{"compound": "Ca(SCN)2", "space_group": "C2/c", "method": "DFT-r2SCAN", "C 2p PDOS per atom integrated over occupied states": 2.1, "occupied C 2p band centre relative to the VBM [eV]": -4.27, "N 2p PDOS per atom integrated over occupied states": 3.8, "occupied N 2p band centre relative to the VBM [eV]": -3.63, "S 3p PDOS per atom integrated over occupied states": 4.3, "occupied S 3p band centre relative to the VBM [eV]": -2.22}
{"compound": "Cl1 F6 Na1", "space_group": "C2/m, No. 12", "method": "DFT-r2SCAN", "m_e* along b [m_0]": 2.4, "electron effective mass at 17° from the c axis [m_0]": 6.7, "m_e* (17° from a*) [m_0]": 16}